formula & symmetry & system & theory & remark & result \\
\hline
otherwise clean GaP(001)-2×4 with mixed dimers & - & reaction AsH2C(CH3)3(g) + Cl* → AsHC(CH3)3* + HCl(g) (exchange with a surface group; the molecule's H atom bonds to the surface group's Cl atom, and the rest of the molecule stays on the surface) at a surface Ga atom, a neighbouring P bears H, 2.36 nm² cell & HSE06-D3(BJ)//r2SCAN+rVV10 & not checked against measurements & pre-reaction adsorption energy (negative = energetically favorable) -1.27 eV; reaction energy from separated reactants to separated products 0.13 eV; E(adsorbed products before desorption) − E(separated reactants) -0.34 eV; ΔE for desorption of the volatile product 0.47 eV \\
the aqueous cleavage of the In-O bond of In(OH)2(H2O)-OZn(OH)(H2O)2 (a cluster model of an oxide of In, Ga, Zn or Sn, such as IGZO or ITO) by HCl & - & 3 further explicit waters, etchant at 1 mol/L, its parts already together, a path on which the metal first binds the new group & PBE0-D3(BJ)/SMD//B3LYP-D4 & this method missed its lab check; the metal has fewer neighbors than in many solids, so may react far more easily than its film; the metal may hold too few waters; ωB97M-V's barriers on metals are below measured ones; forms with a further bridge, which can be much lower, were left out & largest free energy barrier at 25 °C measured from the reactants or any preceding minimum 35.6 kJ mol⁻¹; per-bond log10 TST rate (rate in s⁻¹) for 1 M preassociated etchant at T = 25 °C 6.6 \\
the reaction Ir(hfac)(CO)2* → Ir(CO)2* + hfac* on Ir(100) & - & hfac: hexafluoroacetylacetonate & RPBE//rev-vdW-DF2 & the barrier may be too low, as DFT didn't follow the whole path; it probably has a faster way to split & reaction barrier measured from the adsorbed reactant 0.83 eV; energy of the activated complex relative to the reactant in the gas phase -0.13 eV \\
a-InGaZnO (In:Ga:Zn = 2:3:1) & - & Ga atom (neighbours O at 1.82, 1.83, 1.83 and 1.89 Å; nearest metal Ga at 3.31 Å; 2.41 Å from the defect) at interstitial H (charge +1; as a hydroxyl; nearest metals Ga at 2.4 Å, Ga at 2.5 Å, Ga at 3.2 Å, Ga at 3.2 Å and In at 3.5 Å) & LAK ΔSCF on r2SCAN geometries & not checked against measurements; a learned potential made the glass; includes a lasting rearrangement of the glass; without the cell's charged background, about 0.2 eV higher per unit of positive charge & ΔBE(Ga 2p) relative to the Ga mean in the defect-free film 0.06 eV \\
MgO (magnesium oxide) & - & zinc substituting for magnesium (Zn$_{\mathrm{Mg}}$), charge +1, spin 1/2, about D2h symmetry, nucleus: Mg with 6 O at 2.07 to 2.13 Å, 2.13 Å from the atom with the most spin, mean of 4 alike & PBEsol on HSE06 geometries & not a gapped ground state in this method; the sign means little, as η is near 1 & magnesium-25 quadrupole coupling constant eQV_zz/h 0.75 MHz \\
bare, unpassivated (101) surface of the anatase polymorph of TiO$_{2}$ & - & Mg atom (bonded to 2 C, and to 2 O of the surface) of intact adsorbed MgCp2, coverage 0.86 × 10¹⁴ cm⁻² & r2SCAN ΔSCF on r2SCAN+rVV10 geometries & not checked against measurements; partly dissociated, with a bond stretched by over 18% & Mg 2p3/2 BE shift referenced to Mg bonded to 10 C in the free bis(cyclopentadienyl)magnesium molecule -0.94 eV; initial-state part of the Mg 2p3/2 shift (relative to Mg bonded to 10 C in gaseous MgCp2) 0.52 eV; final-state (screening) part of the Mg 2p3/2 shift (relative to Mg bonded to 10 C in gaseous MgCp2) -1.46 eV \\
SiH$_{2}$I$_{2}$/Al(111), clean surface & - & adsorbed without dissociation, 0.91/nm² & r2SCAN+rVV10 & - & shortest bond from adsorbate I to surface Al 2.75 Å; shortest bond from adsorbate Si to surface Al 2.52 Å; largest change in I-Si bond length on adsorption 0.428 Å; largest change in Si-H bond length on adsorption 0.010 Å \\
Mo substituting for Ru at the Σ3 (111)[1-10] symmetric tilt grain boundary in CsCl-type RuAl & - & one solute atom per 0.62 nm² & RPBE & not checked against measurements; may depend strongly on the coverage; the fracture surfaces are metastable & change in ideal work of separation per segregant atom, Rice-Wang thermodynamic model, segregant at its most favourable site on either fracture surface (negative if embrittling) -1.34 eV \\
extra F atom at an interstitial site near the amorphous HfO$_{2}$/amorphous InGaZn$_{4}$O$_{7}$ interface & - & depth of 4.6 Å in amorphous HfO$_{2}$ from interface 1, 2 Hf neighbor(s) in charge state +1, 3 Hf neighbor(s) in charge state -1 & HISS & one site in one model; a metastable level in HSE06; includes a wider rearrangement of the stack; the same calculation in HSE06 missed its lab check & thermodynamic charge-state transition energy (0/-1) measured from the valence band top of amorphous InGaZn$_{4}$O$_{7}$ 1.76 eV \\
HfZrO4 & Pc & Y on Zr's site next to interstitial H, net spin 0 μB at charge 0 and 1 μB at charge -1 & DFT-HSE06 & one charge is never the lowest (negative U); such energies were too low in their lab check & vertical excitation energy from the defect level to the CBM, initial charge state -1 1.38 eV \\
SiO$_{2}$(101) (α-cristobalite, 4.9 single silanols/nm²) & - & band of the torsion of OH bonded to Si (one mode per cell) at the reacting site before the step O-Hf(C5H5)2Cl* + H2O → O-Hf(C5H5)2(OH)* + HCl (earlier: HfCp2Cl2 binds at O-H and loses Cl as HCl), simulation cell of 1.6 nm² & r2SCAN+rVV10 & such values missed their lab check in r2SCAN+rVV10; less sure, as it couples to atoms that were held & band position (harmonic approximation) 504 cm-1; harmonic wavenumber ν̃ of the deuterated analogue (D instead of H) 369 cm-1 \\
HfO2 & Pca21 & Ti on Hf's site next to a vacancy of O, charge +1, spin 1/2, on the O site with 4 Hf at a mean 2.18 Å, about C1 symmetry, nucleus: Ti with 6 O at 1.91 to 2.30 Å, part of the defect and with the most spin & DFT-HSE06 & not checked against measurements; the electron may be partly the host's own & nuclear quadrupole coupling constant C$_{Q}$ of ⁴⁷Ti -7.68 MHz; EFG asymmetry parameter η 0.24 \\